DFT results

compound, space group, theory, enthalpy of mixing ΔH_mix from the Cm end members Cd₄HgS₂Se₃ and Cd₄HgS₂Te₃ [meV per atom]
Cd₄HgS₂SeTe₂, "Cm, no. 8", DFT (PBEsol), -0.246